CaIrSi [Pnma]
functional: r²SCAN
average volume per atom: 18 A^3/atom